DFT results

the aqueous conversion of [CeF(H2O)7]²⁺ (distorted dodecahedral, doublet) to [CeF(H2O)8]²⁺ (tricapped trigonal prismatic, doublet) (balanced with H2O(l)) was studied in ωB97M-V/SMD//B3LYP-D4 with no outer waters (remark: not checked against measurements), where its ΔG⦵ at 25 °C equals 4.0 kJ mol⁻¹.
Within DFT-r2SCAN, an O atom (bonded to 1 Ga and 2 Zn at 1.83 to 1.95 Å) in low-density a-InGaZnO4 (ρ = 5.24 g/cm³) (quenched sample no. 8, free of defects) (remark: such values missed their lab check; a learned potential made the glass) is found to have a ¹⁷O QCC (C_Q) of 5.72 MHz and a quadrupole asymmetry parameter η of 0.60.
Within DFT-PBEsol, an ordered alloy with C substituting for 1 of 32 Si atoms in Si (Fd-3m, #227) (charge-neutral Si31C cell with I-43m symmetry, under [111] uniaxial tensile stress, remaining stresses zero) is found to have a tensile stress (true) at 1% extension of 1.83 GPa, a tensile stress (true) at 2.5% extension of 4.49 GPa, a tensile stress (true) at 5% extension of 8.68 GPa, a tensile stress (true) at 7.5% extension of 12.4 GPa, a tensile stress (true) at 10% extension of 15.6 GPa and a tensile stress (true) at 12.5% extension of 18.2 GPa.
Within harmonic transition-state theory on rev-vdW-DF2, the elementary step Si2H6* → SiH3SiH2* + H* on Cl-covered Mo(110) with 5.3 preadsorbed Cl atoms per nm² (in-plane cell area 1.12 nm²) (remark: this method missed its lab check on clean surfaces' barriers) is found to have a common logarithm of the reaction probability per surface collision from the gas phase at 300 °C, layer blocking not included of 0.0.